Computed values

an As dangling bond (backed by two Ga and one In) with added H near the interface of Al2O3 on In0.5Ga0.5As(110) (0.6 Å into the In0.5Ga0.5As from interface 1, the upper (110) face of In0.5Ga0.5As against Al2O3) was studied in HSE (remark: one site in one model; the defect moves or rebonds away from this site; a lower structure may be missing; not checked against measurements), where its binding energy (positive if bound) relative to interstitial H 8.0 Å into the In0.5Ga0.5As (Fermi level at the VBM of In0.5Ga0.5As) equals 0.55 eV, its binding energy (positive if bound) relative to interstitial H 8.0 Å into the In0.5Ga0.5As (Fermi level at mid-gap of In0.5Ga0.5As) equals 0.55 eV and its binding energy (positive if bound) relative to interstitial H 8.0 Å into the In0.5Ga0.5As (Fermi level at the CBM of In0.5Ga0.5As) equals 0.55 eV.